Calculated properties

Within PBEsol ΔSCF on r²SCAN+rVV10 geometries, a C atom (in C3H7O; bonded to H, O and 2 C) of reacted AlMe2(OiPr) (split into Al (on N), 2 × CH3 (on Si) and C3H7O (on Si)) on clean β-Si3N4(0001) slab (adsorbed at a surface density of 0.67 × 10¹⁴ per cm²) (remark: its lab check passed, but had no case like this; the surface is metastable, as it has a lower form; other products may be lower) is found to have a binding energy Eb of the carbon 1s level with respect to the vacuum level of the surface without adsorbates (calibrated to one measured line) of 292.23 eV.
A C atom (bonded to 3 H and N; one of 6 alike) of intact adsorbed HfCp(NMe2)3 on hydroxylated monoclinic HfO2(001), with 7.6 bridging OH per nm² (coverage 0.95 per nm²) was studied in r²SCAN ΔSCF on r²SCAN+rVV10 geometries (remark: its lab check passed, but had no case like this; partly dissociated, with a bond stretched by over 18%; at best metastable, as a reacted form is lower), where its binding energy Eb of the carbon 1s level with respect to the vacuum level of the surface without adsorbates (calibrated to one measured line) equals 290.21 eV.
Within HSE06 ΔSCF on r²SCAN+rVV10 geometries, a C atom (in C6H18N3O3Zr; bonded to 2 H, N and O) of the adsorbed product of the step O-Zr(NMe2)3* + O3 → O-Zr(NMe2)2(NMeCH2-OOOH)* (earlier: Zr(NMe2)4 binds at O-H and loses NMe2 as HNMe2) on α-cristobalite SiO2(101) with 4.9 single silanols per nm² (coverage 0.61 per nm²) (remark: its lab check passed, but had no case like this; the product may have lower forms) is found to have a binding energy Eb of the carbon 1s level with respect to the vacuum level of the surface without adsorbates (calibrated to one measured line) of 292.78 eV.
A C atom (in a molecule with no bond to the surface; bonded to N and 3 C; one of 2 alike) of intact adsorbed Mo(NtBu)2(NMe2)2 on hydroxylated (0001) surface of α-Al2O3 with a bridging OH density of 15.3 nm⁻² (adsorbed at a surface density of 0.73 × 10¹⁴ per cm²) was studied in HSE06 ΔSCF on r²SCAN+rVV10 geometries (remark: its lab check passed, but had no case like this), where its binding energy Eb of the carbon 1s level with respect to the vacuum level of the surface without adsorbates (calibrated to one measured line) equals 290.46 eV.